Simulation summary

| Compound | Space group | Theory | Result |
|---|---|---|---|
| CaGa2Cl8 | C2/m | r2SCAN+rVV10 | distance to the next valence band 0.00 eV |
| NiSi3P2 | P1 | r2SCAN | interband ε2 (0.5 eV) 0.19; interband ε2 (0.75 eV) 0.66; interband ε2 (1 eV) 6.3; interband ε2 (1.25 eV) 11; interband ε2 (1.5 eV) 13; interband ε2 (2 eV) 15 |
| Na2PbGeBr6 | R3 | r2SCAN+rVV10 shifted to the HSE06 gap | onset of direct absorption at 1 per μm 3.03 eV; theoretical onset above band gap 0.05 eV; onset of direct absorption at 10 per μm 3.49 eV; direct absorption at 589 nm 0.00 per μm; efficiency of an ideal solar cell 0.5 μm thick by direct absorption 4.1 % |
| ZrSnF6 (zirconium tin fluoride) | P2/c | HSE06 | theoretical band gap 5.0 eV |
| Mg6ZnGa2 intermetallic | Immm | r2SCAN | states at the Fermi level 0.44 per eV per atom |
| NpSe4Br6 | P-1 | r2SCAN+rVV10 shifted to the HSE06 gap | refractive index at 589 nm (at 23° from c) 2.49; refractive index at 589 nm (at 30° from a) 2.92; refractive index at 589 nm (at 46° from b) 3.31 |
| Cs2CeIn2As4 (cesium cerium indium arsenide) | C2/m | r2SCAN+rVV10 | distance to the next valence band 0.03 eV |
| K3MnH5 (potassium manganese hydride) | I4/mcm | r2SCAN | net moment 0.0 μB per atom |
| ZnGa4Al7 intermetallic | P-3m1 | r2SCAN | reflectance (450 nm) 92 %; reflectance (550 nm) 91 %; reflectance (633 nm) 90 %; reflectance (650 nm) 90 % |
| PbInBr2F | Pmmn | r2SCAN+rVV10 | energy of formation -1.3 eV per atom |
| PtSe2 (platinum selenide) | R-3m | r2SCAN+rVV10 | electron mass (in the ab plane) 0.33 m_e; electron mass (along c) 0.29 m_e |
| Na3LaPu2Se6 (sodium lanthanum plutonium selenide) | C2/m | r2SCAN+rVV10 | net moment 0.8 μB per atom |
| ordered CsI0.5Br3.5 | I4/mmm | r2SCAN+rVV10 | theoretical least direct gap 1.82 eV; theoretical band gap with spin-orbit coupling 1.65 eV |
| Y5MgGa4 intermetallic | P4/mmm | r2SCAN | mean Bader basin volume (Y) 18.3 Å³; mean Bader basin volume (Mg) 26.2 Å³; mean Bader basin volume (Ga) 29.5 Å³ |
| RbCaMnI5 (rubidium calcium manganese iodide) | C2/c | r2SCAN+U+rVV10 | electrons per atom (filled shells, Rb 4p) 6.0; band centre from the valence band top (filled shells, Rb 4p) -9.85 eV; electrons per atom (filled shells, Mn 3d) 5.3; band centre from the valence band top (filled shells, Mn 3d) -3.52 eV; electrons per atom (filled shells, I 5p) 5.7; band centre from the valence band top (filled shells, I 5p) -1.20 eV |
| CaRuO4 (calcium ruthenium oxide) | I41/amd | r2SCAN | gap slope with pressure -10.7 meV/GPa; theoretical gap slope with log volume 0.81 eV; theoretical least direct gap slope with log volume 0.32 eV; log moment slope with log volume 0.08; hydrostatic bulk modulus 75.9 GPa |